DFT results

Crystal; Symmetry; Case; Method; Remark; Result
alpha-quartz O2Si; -; F(O)-Va(O) pair, net spin 1 μB at charge 0 and 0 μB at charge -1, in a metastable form at charge 0; r2SCAN; "it has rearranged away from the named sites; this method missed its lab check"; "acceptor ionization energy (0/-1) 3.51 eV; E_c − ε(0/-1) 3.10 eV"
β-Ga2O3; C2/m; S on O's site next to a vacancy of O, on the O site with 3 Ga neighbours at a mean 1.91 Å and the O site with 3 Ga neighbours at a mean 1.91 Å, net spin 0 μB at charge +2 and 1 μB at charge +1, in a metastable form at charge +2; DD-r²SCAN; one charge is never the lowest (negative U); "ε(+2/+1) − E_v 4.01 eV; E_c − ε(+2/+1) 1.53 eV"
monoclinic ZrO2; P21/c; Sr on Zr's site next to interstitial H, in its lowest form at each charge; HSE06; "the pair may not be bound; not checked against measurements"; "ε(-1/-3) − E_v 4.39 eV; d(E_T − E_V)/dp, -1/-3 level -4 meV/GPa; pressure dependence of the (-1/-3) level depth below E_C, d(E_C − E_T)/dP 0 meV/GPa"
Ca_W point defect in suspended monolayer 2H-WS2; -; -; dielectric-dependent range-separated hybrid r²SCAN; "depends on the cell's size; such values missed their lab check"; "ε(+1/0) − E_v 0.35 eV; donor ionization energy (+1/0) 2.58 eV; ε(+1/0) − E_vac -6.08 eV"
monoclinic O3W; P21/c, no. 14; Pt(W); HSE06; "spin-orbit coupling matters here, and is left out; a charge may not be stable; less sure for a partly filled d or f shell; the host's gap is unsure"; "ε(+1/0) − E_v 0.86 eV; donor ionization energy (+1/0) 2.30 eV"
cubic Y2O3; Ia-3; F on O's site next to Hf on Y's site, in its lowest form at each charge; DD-r²SCAN; "the pair may not be bound; its two charges lie on unlike sites or axes; not checked against measurements"; "ε(+2/0) − E_v 5.39 eV; d(E_T − E_V)/dp, +2/0 level 8 meV/GPa; pressure dependence of the (+2/0) level depth below E_C, d(E_C − E_T)/dP 21 meV/GPa"
2H-Se2W; P63/mmc, no. 194; Re(W), net spin 0 μB at charge +1 and 1 μB at charge 0; r2SCAN; "probably too deep; this method missed its lab check"; "ε(+1/0) − E_v 0.92 eV; donor ionization energy (+1/0) 0.16 eV"
monoclinic Al7N8Sc; Cm, no. 8; Re(Al), an ordered alloy, on the 2a site with 4 N neighbours at a mean 1.91 Å; DD-RSH-CAM; "spin-orbit coupling matters here, and is left out; less sure for a partly filled d or f shell"; "acceptor ionization energy (0/-1) 4.57 eV; E_c − ε(0/-1) 1.44 eV; ε(-1/-2) − E_v 5.02 eV; E_c − ε(-1/-2) 0.98 eV"
HfO4Zr; Pc, no. 7; W(Hf)-Va(O) pair, an ordered alloy, in its lowest form at each charge; DD-r²SCAN; "the spin is unsure; its two charges lie on unlike sites or axes; not checked against measurements"; "ε(+3/+2) − E_v 3.58 eV; d(E_T − E_V)/dp, +3/+2 level -20 meV/GPa; pressure dependence of the (+3/+2) level depth below E_C, d(E_C − E_T)/dP 34 meV/GPa"
wurtzite GaN; P63mc; Be on Ga's site next to Fe on Ga's site, in its lowest form at each charge; HSE06; "its two charges lie on unlike sites or axes; not checked against measurements"; "acceptor ionization energy (0/-1) 0.66 eV; d(E_T − E_V)/dp, 0/-1 level -13 meV/GPa; pressure dependence of the (0/-1) level depth below E_C, d(E_C − E_T)/dP 51 meV/GPa"
cubic CeO2; -; Be(Ce); HSE06; "r2SCAN misplaces the host's 4f levels; the host's gap may be too narrow"; "ε(+2/-2) − E_v 1.83 eV; E_c − ε(+2/-2) 1.80 eV"
anatase TiO2; I41/amd; N on O's site, net spin 2 μB at charge +3 and 1 μB at charge +2, in a metastable form at charge +2; HISS; "one charge is never the lowest (negative U); this method missed its lab check"; "ε(+3/+2) − E_v 2.64 eV; E_c − ε(+3/+2) 1.83 eV"
free-standing puckered SnSe ML with F at one Se site; -; -; dielectric-dependent range-separated hybrid r²SCAN; such values missed their lab check; "ε(+1/-1) − E_v 1.37 eV; E_c − ε(+1/-1) 0.82 eV; ε(+1/-1) − E_vac -3.72 eV"
Pb_Mo point defect in suspended monolayer 2H-MoS2; -; -; rev-vdW-DF2; such values missed their lab check; "ε(-1/-2) − E_v 1.82 eV; E_c − ε(-1/-2) -0.09 eV; ε(-1/-2) − E_vac -4.34 eV"
4H-SiC; P63mc; Cl on C's site next to P on C's site, in its lowest form at each charge; HSE06; "the pair may not be bound; its two charges lie on unlike sites or axes; not checked against measurements"; "ε(+1/0) − E_v 2.45 eV; d(E_T − E_V)/dp, +1/0 level 6 meV/GPa; pressure dependence of the (+1/0) level depth below E_C, d(E_C − E_T)/dP -4 meV/GPa"
cubic AsGa; -; Ga(As)-H(i) pair, net spin 0 μB at charge +1 and 1 μB at charge 0; HISS; "the spin is unsure; this method missed its lab check"; "ε(+1/0) − E_v 0.34 eV; donor ionization energy (+1/0) 1.38 eV"